First-principles data

A Zn atom (bonded to 4 O; to 5 O without the defect; 2.42 Å from the defect) at interstitial H (charge -1; as a hydroxyl; nearest metals Zn at 2.4 Å, Zn at 2.5 Å, Zn at 2.7 Å, Zn at 2.8 Å and In at 2.8 Å) in amorphous indium zinc oxide with an atomic In:Zn ratio of 1:5 was studied in DFT (r2SCAN) (remark: not checked against measurements; a learned potential made the glass; it may ionize in a larger cell; metals trap two of the electrons, and in HSE06 such forms are almost never as stable as charge +1; includes a lasting rearrangement of the glass; without the cell's charged background, about 0.2 eV higher per unit of positive charge; with the core hole its sign may differ), where its Zn 1s XPS binding energy shift (initial-state approximation) referenced to the mean of all Zn sites in the defect-free film equals 0.47 eV and its initial-state Zn 1s core-level shift (CLS) from the same atom's binding energy in the pristine structure equals 0.51 eV. Within HSE06 at r²SCAN's lattice, F on Te's site in zinc-blende CdTe (F-43m) (charge -1, C2v symmetry) is found to have a mean F–Cd distance over 2 neighbors of the defect F atom in a 64-site cell with one k-point of 2.214 Å. The Al–Ca complex (Al_{Ga}–Ca_{Ga}) in monoclinic Ga₂O₃ (charge 0, spin 1/2, on the Ga site with 6 O at a mean 2.00 Å and the Ga site with 6 O at a mean 2.00 Å, about C1 symmetry, nucleus: O with 3 Ga at 1.84 to 1.96 Å, 2.89 Å from the atom with the most spin) was studied in hybrid DFT (HSE06), where its l = 1 component of the spin population in the atom's PAW sphere equals 0.034 electrons. An In atom (with a share of the trapped electrons; neighbours O at 2.03, 2.15, 2.21, 2.34 and 2.48 Å; nearest metal In at 2.91 Å; 2.78 Å from the defect) at interstitial H (charge -1; as a hydroxyl; nearest metals In at 2.4 Å, In at 2.6 Å, In at 2.8 Å, In at 2.8 Å and In at 3.5 Å) in amorphous indium gallium oxide with an atomic In:Ga ratio of 3:1 was studied in DFT (r2SCAN) (remark: such values missed their lab check, which had only other elements; a learned potential made the glass; it may ionize in a larger cell; metals trap two of the electrons, and in HSE06 such forms are almost never as stable as charge +1; includes a lasting rearrangement of the glass), where its ¹¹⁵In NQCC (C_Q) equals -202 MHz and its quadrupolar asymmetry parameter ηQ equals 0.17.